Simulation summary

Pt₆AgSn (space group P4/mmm, tetragonal), neutral Pt-on-Sn antisite, 32-site supercell
functional: HSE06
electronic DOS in a window of about ±0.4 eV centered on the Fermi energy: 0.700 states/eV per atom

AgCuZn₂ (space group I-4m2, tetragonal), neutral Zn vacancy (site 2 of 2), 36-site supercell
functional: PBEsol
electronic DOS in a window of about ±0.4 eV centered on the Fermi energy: 0.255 states/eV per atom